Calculated properties

- Ag$_{10}$PtAu [Fmmm, no. 69]: PET-OMat-S (machine-learned potential) shear modulus (VRH average) 25.68 GPa, Hill-averaged Young's modulus 70.83 GPa, frequency of the highest optical mode at Γ in the computed cell 159.2 cm-1, energy relative to the composition-weighted average of Ag$_5$Pt and Ag$_5$Au in their Pmmm forms -3.300 meV per atom, Poisson's ratio (Voigt–Reuss–Hill average) 0.379, longitudinal sound velocity v$_l$ (polycrystalline) 3.373 km s⁻¹
- Pb$_3$Sb$_2$S$_4$Te$_2$ [R-3m, no. 166]: rVV10 shear modulus (VRH average) 23.92 GPa, Hill-averaged Young's modulus 60.44 GPa, second-order elastic constant C$_{11}$ 84.43 GPa, second-order elastic constant C$_{12}$ 24.79 GPa, second-order elastic constant C$_{13}$ 29.20 GPa
- SrLi$_6$F$_8$ [R-3, no. 148]: DFT-PBEsol shear modulus (VRH average) 25.59 GPa, Hill-averaged Young's modulus 66.87 GPa, second-order elastic constant C$_{11}$ 99.29 GPa, second-order elastic constant C$_{12}$ 43.68 GPa, second-order elastic constant C$_{13}$ 37.28 GPa
- KAgAcScSe4 [P2/m]: DFT-PBEsol shear modulus (VRH average) 18.88 GPa, Hill-averaged Young's modulus 50.08 GPa, frequency of the highest optical mode at Γ in the computed cell 233.1 cm-1, Poisson's ratio (Voigt–Reuss–Hill average) 0.326, longitudinal sound velocity v$_l$ (polycrystalline) 3.553 km s⁻¹, transverse acoustic velocity v$_T$ in polycrystalline form 1.804 km s⁻¹
- MgSnP$_2$O$_8$ [C2/m, no. 12]: PET-OMAD-S (machine-learned potential) shear modulus (VRH average) 60.52 GPa, Hill-averaged Young's modulus 145.2 GPa, Poisson's ratio (Voigt–Reuss–Hill average) 0.200, longitudinal sound velocity v$_l$ (polycrystalline) 6.340 km s⁻¹, transverse acoustic velocity v$_T$ in polycrystalline form 3.883 km s⁻¹, Debye temperature from elastic wave velocities 565.8 K
- ordered YGa$_{0.5}$Al$_{0.5}$ [Fm-3m, no. 225]: MACE-MPA-0 (machine-learned potential) shear modulus (VRH average) 32.28 GPa, Hill-averaged Young's modulus 83.00 GPa, second-order elastic constant C$_{11}$ 90.23 GPa, second-order elastic constant C$_{12}$ 51.67 GPa, second-order elastic constant C$_{44}$ 45.59 GPa, Poisson's ratio (Voigt–Reuss–Hill average) 0.286
- SrCaMgSe$_3$ [C2/c, no. 15]: PET-OMat-S (machine-learned potential) shear modulus (VRH average) 29.01 GPa, Hill-averaged Young's modulus 72.14 GPa, frequency of the highest optical mode at Γ in the computed cell 238.9 cm-1, Poisson's ratio (Voigt–Reuss–Hill average) 0.243, longitudinal sound velocity v$_l$ (polycrystalline) 4.572 km s⁻¹, transverse acoustic velocity v$_T$ in polycrystalline form 2.662 km s⁻¹
- InGaS2Te [Cc]: DFT-PBEsol shear modulus (VRH average) 13.91 GPa, Hill-averaged Young's modulus 34.27 GPa, frequency of the highest optical mode at Γ in the computed cell 361.1 cm-1, energy relative to the composition-weighted average of Ga$_2$S$_2$Te and In$_2$S$_2$Te in their I41md forms -0.900 meV per atom, Poisson's ratio (Voigt–Reuss–Hill average) 0.232, longitudinal sound velocity v$_l$ (polycrystalline) 2.994 km s⁻¹
- YScCu2O2Te2 [P4mm]: SevenNet-0+D3(BJ) (machine-learned potential) shear modulus (VRH average) 28.13 GPa, Hill-averaged Young's modulus 75.66 GPa, second-order elastic constant C$_{11}$ 134.9 GPa, second-order elastic constant C$_{12}$ 63.96 GPa, second-order elastic constant C$_{13}$ 58.24 GPa, second-order elastic constant C$_{33}$ 107.9 GPa
- Sr$_4$SnTe$_5$ [I4/mmm, no. 139]: MACE-MPA-0 (machine-learned potential) shear modulus (VRH average) 21.05 GPa, Hill-averaged Young's modulus 52.93 GPa, second-order elastic constant C$_{11}$ 64.11 GPa, second-order elastic constant C$_{12}$ 32.34 GPa, second-order elastic constant C$_{13}$ 12.07 GPa, second-order elastic constant C$_{33}$ 85.98 GPa
- AlGa3P3As [Pm]: DFT-r2SCAN shear modulus (VRH average) 53.08 GPa, Hill-averaged Young's modulus 131.7 GPa, Poisson's ratio (Voigt–Reuss–Hill average) 0.240, Vickers hardness (empirical model) 8.016 GPa, longitudinal sound velocity v$_l$ (polycrystalline) 6.222 km s⁻¹
- Sc$_5$AlN$_6$ [Pmmm, no. 47]: DFT-PBEsol shear modulus (VRH average) 162.4 GPa, Hill-averaged Young's modulus 390.0 GPa, Poisson's ratio (Voigt–Reuss–Hill average) 0.200, longitudinal sound velocity v$_l$ (polycrystalline) 10.00 km s⁻¹, transverse acoustic velocity v$_T$ in polycrystalline form 6.122 km s⁻¹, Debye temperature from elastic wave velocities 912.6 K